First-principles data

r²SCAN run on tetragonal Co4Ni15Ir (P4/mmm) finished: worst-axis ρ0λ = 10.6 ×10⁻¹⁶ Ω m², spin polarization of the current = 53 %
r²SCAN run on monoclinic Fe3Ir2 (C2/m) finished: d ln μ/d ln V of the magnetic moment μ = 0.79, K = 221 GPa
r²SCAN+rVV10 run on orthorhombic K2LiCdCl5 (Cmc2_1) finished: first-neighbor distance r(Li–Cl) = 2.26 Å, first-neighbor distance r(Cd–Cl) = 2.54 Å, first-neighbor distance r(K–Cl) = 3.03 Å
r²SCAN+U run on orthorhombic Li2GaMoF8 (Cmmm) finished: total magnetic moment per atom = 0.25 μB per atom
r²SCAN run on triclinic Li2Ag4P6O18·2H2O (P-1) finished: theoretical Eg^dir = 2.97 eV
r²SCAN+rVV10 run on orthorhombic Cs5GeP3 (Pnma) finished: CBM effective mass = 1.70 m0
r²SCAN+rVV10 run on Tc3Se4I (P21/c) finished: E above hull = 0.0 meV atom⁻¹, cohesive energy = 4.63 eV atom⁻¹, mass density = 6.05 g/cc, formation energy with SOC = -0.594 eV atom⁻¹
r²SCAN run on LaY2Ag2 (Cmcm) finished: Drude plasma frequency = 3.19 eV, vF,rms = 3.57 ×10⁵ m/s, bulk resistivity × electron mean free path = 18.6 ×10⁻¹⁶ Ω m², minimum plasma frequency = 2.06 eV, largest principal value of ωp = 3.68 eV, ρλ product along the best axis = 13.2 ×10⁻¹⁶ Ω m²
r²SCAN run on cubic NdBe13 (Fm-3c) (remark: metallic, and in good metals electrons carry most of the heat) finished: Pugh's ductility index (B/G) = 0.87, speed of sound (longitudinal) = 9.42 km s⁻¹, transverse sound velocity = 6.34 km s⁻¹, Debye-averaged speed of sound = 6.93 km s⁻¹, θD = 964 K, minimum phonon thermal conductivity = 2.7 W/(m K)
r²SCAN run on tetragonal Mg5RhAg (P4/mmm) finished: Drude plasma frequency = 6.05 eV, vF,rms = 8.91 ×10⁵ m/s, bulk resistivity × electron mean free path = 12.7 ×10⁻¹⁶ Ω m², minimum plasma frequency = 5.55 eV, largest principal value of ωp = 6.28 eV, ρλ product along the best axis = 11.8 ×10⁻¹⁶ Ω m²
r²SCAN shifted to the HSE06 gap run on orthorhombic Ag4Bi2O5 (Pnna) finished: refractive index along the a axis at 589 nm = 2.66, refractive index for 589 nm light polarised parallel to the b-axis = 2.59, refractive index along the c axis at 589 nm = 2.58
r²SCAN run on monoclinic Sc2Ru4Ga3 (C2/m) finished: density of states at the Fermi level = 0.35 per eV per atom
r²SCAN run on Mg8CuAu2 (C2/m) finished: Cu 3d electron count per atom (filled states) = 9.9, DOS-weighted average of E − EF over occupied Cu 3d states = -3.22 eV, Au 5d electron count per atom (filled states) = 9.8, DOS-weighted average of E − EF over occupied Au 5d states = -5.28 eV
r²SCAN+rVV10 run on RbCmSe2 (R-3m) finished: theoretical Eg^dir = 2.32 eV
r²SCAN run on LaCuAgIn (F-43m) finished: La 5d electron count per atom (filled states) = 2.6, DOS-weighted average of E − EF over occupied La 5d states = -2.11 eV, La 4f electron count per atom (filled states) = 0.1, DOS-weighted average of E − EF over occupied La 4f states = -2.03 eV, Cu 3d electron count per atom (filled states) = 9.7, DOS-weighted average of E − EF over occupied Cu 3d states = -2.61 eV
r²SCAN+U run on triclinic Mg3FeO4 (P-1) finished: spacing between the uppermost valence band and the next one of like spin = 1.05 eV
r²SCAN run on monoclinic Ag2Au4In3 (C2/m) finished: volume-specific absorption cross-section σ_abs/V of a small sphere in H₂O (400–700 nm) = 13 μm²/μm³, volume-specific absorption cross-section σ_abs/V of a small sphere in H₂O (700–1350 nm) = 2.9 μm²/μm³
r²SCAN run on orthorhombic La4Ni13C4 (Cmmm) finished: imaginary part of the interband dielectric function at 3 eV = 13, imaginary part of the interband dielectric function at 5 eV = 8.2
r²SCAN+rVV10 run on triclinic Cs2As2Te5 (P-1) finished: As quadrupolar coupling constant CQ (absolute value) = 79.6 MHz, position of the highest-frequency peak in the arsenic NQR spectrum = 43.3 MHz
r²SCAN+rVV10 run on triclinic C9H13N3O3 (P-1) finished: theoretical Eg^dir = 2.55 eV
r²SCAN with spin–orbit coupling run on cubic monocalcium silicate perovskite finished: valence-band split-off energy = 0.020 eV, valence-band spin splitting = 0.00 meV, VB spin-splitting coefficient α = 0.00 eV Å, conduction-band spin splitting = 0.00 meV, spin-splitting parameter α of the conduction band = 0.00 eV Å
r²SCAN run on Ca2Cu3ZnP4 (P-4m2) finished: theoretical bandgap energy = 0.00 eV
r²SCAN+rVV10 run on monoclinic C5H6N4O (P2_1) finished: C 2p electron count per atom (filled states) = 2.3, centroid of the occupied C 2p PDOS (E_VBM = 0) = -5.72 eV, H 1s electron count per atom (filled states) = 0.5, centroid of the occupied H 1s PDOS (E_VBM = 0) = -6.93 eV, O 2p electron count per atom (filled states) = 4.5, centroid of the occupied O 2p PDOS (E_VBM = 0) = -4.58 eV
r²SCAN run on monoclinic FrLuF4 (C2/c) finished: heat of formation = -3.83 eV atom⁻¹